formula	space group	functional	result
BaP2	Pc	r²SCAN+rVV10	hole mass (at 12° from [101]) 0.77 m_e; hole mass (along b) 1.0 m_e; hole mass (along [10−1]) 1.2 m_e
K2Cu2PdCl6	C2/m	r²SCAN+rVV10	hole mass (at 13° from a) 4.2 m_e; hole mass (along b) 10 m_e; hole mass (at 13° from the normal to the ab plane) 13 m_e
C18H14Cl2N2O2	P-1	r²SCAN+rVV10	hole mass (at 32° from [1−11]) 7.2 m_e; hole mass (at 13° from [10−1]) 13 m_e; hole mass (at 21° from the normal to the ac plane) 23 m_e
Pu2Br3F2	C2/m	r²SCAN+rVV10	hole mass (at 19° from [101]) 16 m_e
LaCuTe2	P21/c	r²SCAN+rVV10	hole mass (at 10° from [101]) 0.19 m_e; hole mass (at 13° from [10−1]) 0.76 m_e; hole mass (along b) 1.0 m_e
Se2Cl2	P21/c	r²SCAN+rVV10	hole mass (at 9° from c) 1.7 m_e; hole mass (at 9° from the normal to the bc plane) 6.0 m_e; hole mass (along b) 18 m_e
C11H12N2O9	P-1	r²SCAN+rVV10	hole mass (along a) 5.6 m_e
Zr2Pt2GaSb	I-42d	r²SCAN	hole mass (in the ab plane) 1.1 m_e; hole mass (along c) 1.4 m_e
Li3In3CrCl8	C2/m	r²SCAN+U	hole mass (at 2° from a) 3.0 m_e; hole mass (along b) 12 m_e; hole mass (at 2° from the normal to the ab plane) 26 m_e
Cs2BeO2	C2/m	r²SCAN	hole mass (at 2° from a) 4.0 m_e; hole mass (along b) 8.6 m_e; hole mass (at 2° from the normal to the ab plane) 9.6 m_e
Rb3Ir2H9	P63/mmc	r²SCAN	hole mass (in the ab plane) 49 m_e; hole mass (along c) 17 m_e
Na3LaSc2Se6	C2/m	r²SCAN+rVV10	hole mass (along a) 0.56 m_e; hole mass (along b) 0.62 m_e; hole mass (normal to the ab plane) 3.4 m_e